The Ca(Hf)–Ti(Hf) complex in monoclinic HfO2 in P2_1/c was studied in DFT (r2SCAN), where its lowest energy found relative to the nearest pair (charge -2, 4.54 Å apart) equals 0.26 eV.

The Sc(Ga)–Si(Ga) complex in wurtzite GaN was studied in DFT (r2SCAN), where its lowest energy found relative to the nearest pair (charge +1, 4.5 Å apart) equals 0.09 eV.